HSEsol run on tin hexathiohypodiphosphate (#36) finished: calculated smallest valence-to-conduction band separation at the same k-point = 1.56 eV, calculated E_gap with SO coupling = 1.49 eV, crystal density = 3.21 g/cm³, energy relative to competing phases = 57 meV per atom [lab value: Sn2P2S6 (monoclinic, first modification): density = 3.55 g/cm³ (X-ray density)]
hybrid DFT (HSE06) run on ordered Hg₀.₅Zn₀.₅Te (#122) finished: calculated smallest valence-to-conduction band separation at the same k-point = 0.98 eV
hybrid DFT (HSE06) run on LaBiO₄ (#15) finished: calculated smallest valence-to-conduction band separation at the same k-point = 2.73 eV, crystal density = 7.74 g/cm³, energy relative to competing phases = 36 meV per atom
hybrid DFT (HSE06) run on KUS₃ (#62) finished: calculated smallest valence-to-conduction band separation at the same k-point = 1.75 eV, calculated E_gap with SO coupling = 1.44 eV